| formula | symmetry | system | expt. | method | result |
|---|---|---|---|---|---|
| CaY2NiO5 | P21/c | - | - | r2SCAN+U | D_calc 5.15 g cm⁻³ |
| N₄OSr₈ | F4̄3m | - | - | r2SCAN+rVV10 | D_calc 3.97 g cm⁻³; decomposition energy ΔE_d (compound minus competing phases) 62 meV/atom; cohesive energy of the solid 3.91 eV per atom |
| GeTi₅ | Cmcm | - | - | r2SCAN | D_calc 5.11 g cm⁻³; decomposition energy ΔE_d (compound minus competing phases) 71 meV/atom; cohesive energy of the solid 4.81 eV per atom; DOS at the Fermi level 0.83 per eV per atom |
| InTe₃V | Pnma | - | - | r2SCAN+rVV10 | D_calc 6.17 g cm⁻³; decomposition energy ΔE_d (compound minus competing phases) 40 meV/atom; cohesive energy of the solid 3.49 eV per atom |
| SnSe | R3m | no spin | SnSe (Pnma): density = 6.18 g/cm³ (theoretical (fully dense) density), cohesive energy = 619 kJ/mol (heats of formation) | r2SCAN+rVV10 | D_calc 6.07 g cm⁻³; cohesive energy of the solid 3.52 eV per atom |
| GaIr₂Nb | I4/mmm | - | - | r2SCAN | D_calc 15.12 g cm⁻³; decomposition energy ΔE_d (compound minus competing phases) 21 meV/atom; cohesive energy of the solid 6.50 eV per atom; DOS at the Fermi level 0.23 per eV per atom |
| AlAuO₆W | C2/m | - | - | r2SCAN | D_calc 7.52 g cm⁻³; decomposition energy ΔE_d (compound minus competing phases) 11 meV/atom; cohesive energy of the solid 5.53 eV per atom |
| F₇PdScZn | P1̄ | - | - | r2SCAN | D_calc 4.80 g cm⁻³; decomposition energy ΔE_d (compound minus competing phases) 58 meV/atom; cohesive energy of the solid 4.42 eV per atom |
| LaHfTaO6 | P21/c | - | - | r2SCAN+rVV10 | D_calc 8.26 g cm⁻³; cohesive energy of the solid 7.70 eV per atom |
| Ni₂S₂Te | P1̄ | - | - | r2SCAN+rVV10 | D_calc 5.73 g cm⁻³; decomposition energy ΔE_d (compound minus competing phases) 45 meV/atom; cohesive energy of the solid 4.08 eV per atom; DOS at the Fermi level 0.43 per eV per atom |
| Ge₅Sc₂ | Pmmn | - | - | r2SCAN | D_calc 5.84 g cm⁻³; decomposition energy ΔE_d (compound minus competing phases) 45 meV/atom; cohesive energy of the solid 4.39 eV per atom; DOS at the Fermi level 0.36 per eV per atom |
| NiO₄RhZn | Imma | - | - | r2SCAN+U | D_calc 6.50 g cm⁻³; decomposition energy ΔE_d (compound minus competing phases) 6 meV/atom; DOS at the Fermi level 0.37 per eV per atom |